Calculated properties

compound, space group, system, method, metastable (0/−1) defect level above the top of the valence band [eV], metastable (0/−1) defect level below the bottom of the conduction band [eV], metastable (−1/−2) defect level above the top of the valence band [eV], metastable (−1/−2) defect level below the bottom of the conduction band [eV]
monoclinic HfO2, "P2_1/c, No. 14", Mg-for-Hf substitution, hybrid DFT (HSE06), 1.61, 4.08, 1.03, 4.66